Calculated properties

InGeAsS (P3m1, no. 156) | r2SCAN+rVV10 | m*_DOS (electrons): 0.30 m₀ | conduction-band effective DOS at 300 K: 4.1e+18 per cm³ | ΔE to next CB: 0.90 eV | hole eff. mass: 0.35 m₀ | valence band DOS mass: 1.3 m₀ | Nv at 300 K: 3.9e+19 per cm³